Calculated properties

Crystal & Symmetry & Case & Theory & Remark & Result \\
\hline
the reaction CHCHC* → CHC* + CH* on Si/Ti-terminated Ti5Si3(0001) & - & - & harmonic transition-state theory on r2SCAN+rVV10//rev-vdW-DF2 & the same calculation in rev-vdW-DF2 missed its lab check on barriers; run without spin, with rev-vdW-DF2's change with spin added; the program warned about an electronic state & log₁₀ of the forward rate constant k$_f$ (s⁻¹) at 200 °C -0.1; log₁₀ of the forward rate constant k$_f$ (s⁻¹) at 300 °C 2.2; log₁₀ of the forward rate constant k$_f$ (s⁻¹) at 400 °C 3.8; lg(k$_{rev}$/s⁻¹) at 300 °C, site-normalised, unit coverages -7.5 \\
OH + H on Ge(100)-(2×1), one each per dimer, OH same-side along the row & - & recoil ejection of H from the surface, individual trajectory of hydrogen recoiling perpendicularly outward from 0.66 Å below the slab's highest atom, initial kinetic energy 3.303 eV, 1 H–Ge bond to the surface, 0 K, 1.28 nm² cell & r2SCAN molecular dynamics & - & magnetisation integrated within the H's atomic spheres at t = 2.27 fs 0.00 μB; magnetisation integrated within the H's atomic spheres at t = 5.27 fs 0.00 μB; magnetisation integrated within the H's atomic spheres at t = 9.77 fs 0.32 μB; magnetisation integrated within the H's atomic spheres at t = 16.11 fs 0.36 μB \\
H$_2$O* on tmm-precovered Ru(0001) (2.9 tmm/nm²) & - & 1.02 nm² cell, tmm: trimethylenemethane & optB88-vdW//rev-vdW-DF2 & the same calculation in rev-vdW-DF2 missed its lab check on clean surfaces; it binds differently on the clean surface & change in adsorption energy relative to the clean surface (positive = weaker binding) 0.38 eV \\
gas-phase reaction [InCl2(OAc)]2 → 2 InCl2(OAc) & - & - & a collision-limit estimate on r2SCAN-D4//PBE0-D3(BJ) & not checked against measurements & maximum possible log10 k∞ at 200 °C, k∞ in s⁻¹ 7.5; maximum possible log10 k∞ at 300 °C, k∞ in s⁻¹ 9.4; maximum possible log10 k∞ at 400 °C, k∞ in s⁻¹ 10.8 \\
monoclinic zirconium(IV) oxide & P2$_1$/c & $\mathrm{Nb_{Zr}}$–$\mathrm{Sr_{Zr}}$ pair, lowest-energy structure taken separately for each charge & DFT-HSE06 & not checked against measurements & shift of the defect formation energy on -1.5% hydrostatic volume change, q = -1, Fermi level pinned at the valence band maximum 168 meV; shift of the defect formation energy on +1.5% hydrostatic volume change, q = -1, Fermi level pinned at the valence band maximum -176 meV; formation energy at +2% (001) biaxial strain relative to the unstrained crystal, charge state -1, Fermi level at the valence band maximum -356 meV; change in defect formation energy at -1% strain under uniaxial stress along [100], charge state -1, Fermi level at the VBM 81 meV; change in defect formation energy at +1% strain under uniaxial stress along [100], charge state -1, Fermi level at the VBM -88 meV \\
freestanding HfO$_2$ membrane with (111) faces and 4 cation layers, derived from the polar oIII polymorph (Pca2_1) & - & polar axis: c, cell area: 45 Å², adsorbed H$_2$O: 4 per face, H⁺ moved from positive to negative face: 1 & r2SCAN+rVV10 & not checked against measurements & mean bond length ⟨d⟩ between OH and its 3 cation neighbours on the face with positive bound charge 2.25 Å; average net Bader charge of 3-fold cation-coordinated OH at the positive polar surface -0.68 e; avg. Bader partial charge of H$_2$O (bound to 1 cation, positive polar surface) 0.02 e \\
a-InGaZnO$_4$ (6.9 OH/nm²) & - & band of the antisymmetric deformation of CH3 bonded to C (6 modes per cell) at the reacting site after the step O-H* + Si(OEt)4 → O-Si(OEt)3* + EtOH, computational cell 1.2 nm² in area & DFT-PBEsol & not checked against measurements; one small patch, and a learned potential made the glass; the product may have lower forms & out-of-plane IR intensity per cell 7.7 km/mol \\
theta-aluminum(III) oxide & - & $\mathrm{Fe_{Al}}$–$\mathrm{Va_{Al}}$ pair, minimum-energy geometry along the jump path & DFT-r2SCAN & a rival form or path lies close; the supercell may bias an open shell's anisotropy; not checked against measurements & algebraically smallest eigenvalue of P$_{ij}$, the elastic dipole tensor, in the -3 charge state with E$_F$ at the valence-band edge (positive if the crystal expands) -5.1 eV; elastic dipole tensor, middle principal component, q = -3, E$_F$ at VBM, positive if the defect expands the lattice 11.1 eV; largest elastic dipole eigenvalue at charge -3, Fermi energy at the valence-band maximum (positive if the lattice expands) 16.2 eV \\
initially bare Mo(211), after adsorbing 16.5 S per nm² & - & reaction 1/2 S2(g) → S(surface), 0.97 nm² cell & RPBE//r2SCAN+rVV10 & r2SCAN+rVV10 missed its lab check; a rebuilt layer, which a real surface needn't reach; r2SCAN+rVV10's magnetism here may be an artefact & avg. reaction energy, zero to current coverage -1.96 eV; mean ΔE$_{rxn}$ from 12.4 nm⁻² up to this coverage -1.04 eV \\
the gas-phase silylation MoH2(EtCp)2 + SiH4 → MoH(EtCp)2(SiH3) + H2 & - & - & PW6B95-D3(BJ)//ωB97X-D3(BJ) & not checked against measurements & Δ$_r$H(298 K) -40.3 kJ mol⁻¹ \\
amorphous oxide with a metal composition of In:Ga:Zn = 4:1:1 & - & nearest metal to an H on metal at an O vacancy holding two H (charge 0) & DFT-r2SCAN & such values missed their lab check, which had only other elements; a learned potential made the glass; some sites include a lasting rearrangement of the glass & mean absolute ¹¹⁵In NQCC (C_Q) for 10 sites occupied by In 225 MHz; lower end of the range of ¹¹⁵In C_Q magnitudes at 10 indium sites 75 MHz; highest absolute value of C_Q(¹¹⁵In) across 10 sites occupied by indium 306 MHz; 1σ variation over 10 In sites in the unsigned ¹¹⁵In NMR quadrupolar coupling C_Q 65 MHz; average absolute quadrupolar coupling constant C_Q of In-115, 4 sites bonded to 4 O and 1 H 260 MHz; average absolute quadrupolar coupling constant C_Q of In-115, 5 sites bonded to 5 O and 1 H 195 MHz \\
amorphous Ga-Zn oxide (Ga:Zn = 1:1) & - & O atom (neighbours Ga at 1.84 Å (which has 4 O), Ga at 1.86 Å (4 O), Zn at 1.95 Å (4 O)), defect-free, quenched sample 6, 1 eV broadening, energy scale calibrated to ZnO's measured peak & LAK with a full core hole on r2SCAN geometries & such values missed their lab check; a learned potential made the glass & O K-edge absorption threshold (taken at a cross-section of 0.25 Mb) 532.83 eV; O K-edge absorption centroid position in the 528–548 eV window 538.61 eV; photon energy of the 1st of 2 absorption maxima at the oxygen K edge 537.1 eV; O K-edge photoabsorption peak location (no. 2 of 2) 543.8 eV \\
amorphous oxide with a metal composition of In:Ga:Zn = 1:3:2 & - & O atom (bonded to 1 In, 1 Ga and 1 Zn at 1.92 to 2.05 Å), defect-free, melt-quenched sample 8 & LAK on r2SCAN geometries & such values missed their lab check; a learned potential made the glass & nuclear quadrupole coupling constant C_Q of ¹⁷O 3.32 MHz \\
reaction NiCp(NO)* → Ni(NO)* + (Cp)* on Ni/Si-terminated NiSi(111) precovered with 4.3 I per nm² & - & slab area 1.16 × 10⁻¹⁴ cm² per cell & rev-vdW-DF2 & this method missed its lab check on clean surfaces' barriers; the layer rearranges into a higher form than its reference, and a lower one may exist; the saddle has no imaginary mode on a rigid slab; DFT didn't follow the whole path; the saddle is mainly another motion than the bond's breaking; further bonds break past the saddle & intrinsic activation energy of the surface step, from the adsorbed reactant 1.64 eV \\
hafnium zirconate & Pc & $\mathrm{C_{O}}$–$\mathrm{La_{Hf}}$ pair, polar orthorhombic phase, Hf and Zr in alternate (001) planes, charge 0, spin 1/2, on the O site with 2 Hf and 2 Zr at a mean 2.19 Å, about C1 symmetry, nucleus: Zr with 7 O at 2.00 to 2.58 Å and 1 C at 2.15 Å, 2.15 Å from the atom with the most spin & DFT-HSE06 & this charge is never the stable one; the isotropic part is numerically unsure by about 3 MHz; the isotropic part lacks core polarization & zirconium-91 principal hyperfine coupling (smallest in magnitude) 6.79 MHz; ⁹¹Zr hyperfine interaction tensor eigenvalue of second-largest magnitude 10.0 MHz; A(⁹¹Zr) principal value (largest in magnitude) 11.4 MHz \\
gallium monoarsenide & - & $\mathrm{Te_{As}}$–$\mathrm{Va_{Ga}}$ pair, charge -1, spin 1/2, about Cs symmetry, nucleus: As with 4 Ga at 2.45 to 2.47 Å, 4.05 Å from the atom with the most spin & DFT-HSE06 & sensitive to the k-mesh & integrated spin magnetization in the atom's Voronoi volume 0.038 electrons; N$_s$↑ − N$_s$↓ in the atom's PAW sphere 0.001 electrons; PAW-sphere p spin population of the atom 0.022 electrons \\